Calculated properties

Formula; Space group; System; Theory; Remark; Result
IGZO; P2/m, #10; v_In-v_O pair, ordered cations, In-site coordination 6 O (2.19 Å mean) and O-site coordination 3 In + 1 Zn (2.12 Å mean), magnetic moment 1 μB at charge 0 and 0 μB at charge -1; DD-r2SCAN; "from an extrapolated curve; such barriers missed their lab check, and real ones can be far lower"; classical h⁺ capture barrier (CCD curve crossing, q_initial = -1) 0.10 eV
reaction SiCH₃* + H* → CH₄* + Si* on Si-terminated CoSi₂(111); -; -; RPBE//rev-vdW-DF2; -; activation barrier from reactants adsorbed at infinite separation 2.37 eV
cubic strontium titanium oxide; -; Zn_Ti center; r2SCAN meta-GGA; -; "net atomic charge of Zn from Bader analysis, defect charge state 0 1.39 e; net atomic charge of Zn from Bader analysis, defect charge state -2 1.39 e"
hydroxylated α-Al2O3(0001), with 15.3 bridging OH per nm²; -; reaction O-H* + WF6 → O-WF5* + HF (first ligand exchange), 1.37 nm² cell; r2SCAN+rVV10; not checked against measurements; "adsorption energy before reaction (negative if bound) -0.89 eV; energy change on going from the separated reactants to the separated products -0.50 eV; best-site reaction energy including product desorption, from separated reactants to separated products (best of the sites found) -0.55 eV; product-complex energy relative to the separated reactants (products adsorbed, not yet desorbed) -1.23 eV; product desorption energy 0.73 eV"
polar orthorhombic (Pca21) HfO2 with Y on 6.25% of the cation sites and Nb on 6.25% of the cation sites; -; (001) film at -2% biaxial strain, one quasi-random Hf28Y2Nb2O64 cell; r2SCAN+rVV10; -; "average transverse effective charge Z*T of Y 4.03 e; average transverse effective charge Z*T of Hf 5.23 e; average transverse effective charge Z*T of Nb 6.18 e; average transverse effective charge Z*T of O -2.61 e"
H-transfer step from adsorbed CH₃C(CH₃)NH to the Mo(321) surface, CH₃C(CH₃)NH* → CH₃C(CH₃)N* + H*; -; -; r2SCAN+rVV10//rev-vdW-DF2; the same calculation in rev-vdW-DF2 missed its lab check; "activation barrier relative to the adsorbed reactant 0.88 eV; transition-state energy relative to the gas-phase reactant -1.72 eV"
the aqueous cleavage of the Ge-O bond of GeH(GeH3)2-OH (a cluster model of germanium) by HF with H3O⁺; -; 3 further explicit waters, etchant at 1 mol/L, its parts already together, associative path; LC-ωPBE-D3(BJ)/SMD//B3LYP-D4; "this method missed its lab check; the change with temperature is unreliable; rough, as its top isn't a saddle"; decadic logarithm of the Eyring–Polanyi rate per bond in s⁻¹ at 80 °C with the pre-formed etchant complex at 1 mol dm⁻³ 9.5
HCHO* → HCO* + H* on Al/Co-terminated CoAl(110); -; -; rev-vdW-DF2; -; "carbon-hydrogen distance in the activated complex (bond being broken) 1.54 Å; ν_imag of the transition state (magnitude, slab frozen) 645 cm⁻¹; net adsorbate charge at the transition state from Bader analysis -1.10 e; ΔE_ZPE‡ for the forward reaction -0.09 eV"
wurtzite AlN with Sr on 12.5% of the cation sites and Ti on 12.5% of the cation sites; -; stress-free, one quasi-random Al36Sr6Ti6N48 cell, single domain; r2SCAN+rVV10; this method missed its lab check; "piezoelectric coefficient d33 6.6 pm/V; piezoelectric coefficient d31 -2.7 pm/V; piezoelectric coefficient d15 -3.9 pm/V; film piezoelectric modulus d33,f under substrate clamping, along c 4.52 pm/V"
platinum; Fm3̄m, #225; Ta substituting for Pt at the (111) coherent twin boundary; r2SCAN meta-GGA; "this method missed its lab check; the reference site may not be converged"; change in fault energy per 1% of sites, estimated for a dilute random solid solution -4.3 mJ/m²
tetragonal (P42/nmc) ZrO2 with Al on 6.25% of the cation sites and Ta on 6.25% of the cation sites; -; clamped to the polar phase's (001) plane at 0% biaxial strain, in its own lowest orientation, one quasi-random Zr28Al2Ta2O64 cell; DFT (PBEsol); "not checked against measurements; the tetragonal cell is distorted, and is tetragonal only on average"; "shortest lattice parameter of the pseudocubic cell 5.012 Å; median of the three pseudocubic lattice parameters 5.058 Å; longest pseudocubic lattice parameter 5.257 Å"
w-aluminum nitride; -; v_Al-v_N pair, charge -1, spin 1/2, about Cs symmetry, nucleus: Al with 3 N at 1.82 to 1.84 Å, 3.37 Å from the atom with the most spin; PBEsol on HSE06 geometries; -; "²⁷Al CQ 24.5 MHz; site spin magnetisation (Voronoi-cell integration) 0.172 electrons"